DFT results

Formula  Space group  System  Method  Calculated band gap [eV]
α-CF4  C2/c  at 1 GPa  DFT-LDA  9.76
TiTa2AlC2  P63/mmc  on the lattice of TiMo2AlC2  HISS  0.00
ZrGeSb  #129  -1% uniaxial strain along [001]  HSE06 hybrid DFT  0.00
VIr2Ni2  #12  -  HSE06 hybrid DFT  0.00